compound; symmetry; theory; elastic constant C44 [GPa]; elastic constant C55 [GPa]; elastic constant C66 [GPa]; elastic constant C15 [GPa]; elastic constant C25 [GPa]; elastic constant C35 [GPa]
InKP; C2/m, monoclinic; r²SCAN+rVV10; 1.0; 18.4; 18.6; 0.9; -3.2; 0.0